Calculated properties

With PBE, we obtain for ordered Cd0.5Zn0.5S in P-4m2, #115 ((110)-plane biaxial strain: -1%) a lowest q = 0 optical phonon frequency ν_opt (minus sign if imaginary) of 69.22 cm⁻¹, an orientationally averaged electronic relative permittivity εr,∞ of 6.109 and a n∞ (orientational average) of 2.471. With LDA, we obtain for CdHgTe2 in P3m1 (+1.5% biaxial strain in the (0001) plane, other dimensions held) a lowest q = 0 optical phonon frequency ν_opt (minus sign if imaginary) of 24.27 cm⁻¹. Calculations on Ta2RuIrO8 in Cmmm with SevenNet-0 (machine-learned potential) yield a lowest q = 0 optical phonon frequency ν_opt (minus sign if imaginary) of 16.77 cm⁻¹. Calculations on NaCuI2 in P4/mmm with PBE yield a lowest q = 0 optical phonon frequency ν_opt (minus sign if imaginary) of -77.72 cm⁻¹. Calculations on cubic strontium titanate in Pm-3m, #221 (pressure: 12 GPa) with rigid-ion Morse (force field) yield a lowest q = 0 optical phonon frequency ν_opt (minus sign if imaginary) of 193.9 cm⁻¹. Calculations on an isolated sheet of HfO2 (hafnium oxide) with PET-OMAD-S (machine-learned potential) yield a lowest q = 0 optical phonon frequency ν_opt (minus sign if imaginary) of 261.6 cm⁻¹. Calculations on BaTi2HfO6 in R32, #155 with SevenNet-l3i5 (machine-learned potential) yield a lowest q = 0 optical phonon frequency ν_opt (minus sign if imaginary) of -197.8 cm⁻¹. Calculations on ordered Cd0.5Hg0.5S0.5Se0.5 in P3m1, #156 (+0.8% uniaxial deformation along [0001]) with PBEsol+D3 yield a lowest q = 0 optical phonon frequency ν_opt (minus sign if imaginary) of 27.44 cm⁻¹. With PBEsol, we obtain for CaTi2SnO6 in P4/mmm, #123 a lowest q = 0 optical phonon frequency ν_opt (minus sign if imaginary) of -171.4 cm⁻¹. Calculations on Nb4Se3 in R-3m, #166 with GFN1-xTB (tight binding) yield a lowest q = 0 optical phonon frequency ν_opt (minus sign if imaginary) of 30.38 cm⁻¹. With PBE+rVV10L, we obtain for KMgScN2 in P-4m2, #115 (+0.8% uniaxial deformation along [001]) a lowest q = 0 optical phonon frequency ν_opt (minus sign if imaginary) of 52.29 cm⁻¹. Calculations on 2H-molybdenum ditelluride with LDA yield a lowest q = 0 optical phonon frequency ν_opt (minus sign if imaginary) of 28.45 cm⁻¹. With PET-MAD-S 1.6 (machine-learned potential), we obtain for ordered Cd0.5Zn0.5Se0.75Te0.25 in Pmm2, #25 a lowest q = 0 optical phonon frequency ν_opt (minus sign if imaginary) of 41.85 cm⁻¹. Calculations on Al3P2As in P-3m1 with PET-OMAD-S (machine-learned potential) yield a lowest q = 0 optical phonon frequency ν_opt (minus sign if imaginary) of 96.25 cm⁻¹. With PET-OMat-S (machine-learned potential), we obtain for NbSi5C3Ge3 in P3m1 a lowest q = 0 optical phonon frequency ν_opt (minus sign if imaginary) of -86.50 cm⁻¹. Calculations on TiS2 in P-3m1 (+3% biaxial strain in the (0001) plane, other dimensions held) with GFN1-xTB (tight binding) (remark: doubtful: it relaxed to a cell whose proportions differ from the given one's by over 8%) yield a lowest q = 0 optical phonon frequency ν_opt (minus sign if imaginary) of 204.5 cm⁻¹. Calculations on La3FeO6 in P3m1, #156 with SevenNet-l3i5 (machine-learned potential) yield a lowest q = 0 optical phonon frequency ν_opt (minus sign if imaginary) of -106.6 cm⁻¹. With r2SCAN+D3(BJ), we obtain for trigonal tellurium in P3_121, #152 (+3% uniaxial deformation along [1-100]) a lowest q = 0 optical phonon frequency ν_opt (minus sign if imaginary) of 87.59 cm⁻¹. Calculations on brookite titanium dioxide ((100)-plane biaxial strain: +3%) with r2SCAN yield a lowest q = 0 optical phonon frequency ν_opt (minus sign if imaginary) of 93.13 cm⁻¹. Calculations on NbTi4N5 in R-3m, #166 with PET-OMAD-S (machine-learned potential) yield a lowest q = 0 optical phonon frequency ν_opt (minus sign if imaginary) of 121.3 cm⁻¹. With r2SCAN+D3(BJ), we obtain for SiI4 (silicon tetraiodide) in P-43m, #215 a lowest q = 0 optical phonon frequency ν_opt (minus sign if imaginary) of 40.31 cm⁻¹. Calculations on NiAl (nickel monoaluminide) in R-3m, #166 ((0001)-plane biaxial strain: +0.8%) with EAM (force field) yield a lowest q = 0 optical phonon frequency ν_opt (minus sign if imaginary) of 195.9 cm⁻¹. Calculations on orthorhombic chromium monoboride (-2% uniaxial deformation along [010]) with PET-OMat-S (machine-learned potential) yield a lowest q = 0 optical phonon frequency ν_opt (minus sign if imaginary) of 280.5 cm⁻¹. Calculations on Ni3Pd in Fm-3m, #225 (pressure: 2 GPa) with PBE yield a lowest q = 0 optical phonon frequency ν_opt (minus sign if imaginary) of 169.6 cm⁻¹.